First-principles data

monoclinic GdBO3 (gadolinium borate) (C2/c); r²SCAN; bulk over shear modulus: 1.79; longitudinal sound speed: 6.86 km/s; transverse sound speed: 3.88 km/s; mean sound speed: 4.31 km/s; Debye temperature: 572 K; minimum lattice thermal conductivity: 1.6 W/(m K)
tetragonal Y2IrAgC (P4/mmm); r²SCAN; volume: 19.4 Å³/atom
monoclinic Li2GeAt4 (C2/m); r2SCAN+rVV10 shifted to the HSE06 gap; refractive index at long wavelengths: 2.69; electronic permittivity: 7.24; refractive index at 589 nm: 3.15; birefringence at long wavelengths: 0.060; birefringence at 589 nm: 0.228; onset of direct absorption at 1 per μm: 2.20 eV
orthorhombic LaCu3Zn2 (Cmmm); r²SCAN; bulk modulus: 97 GPa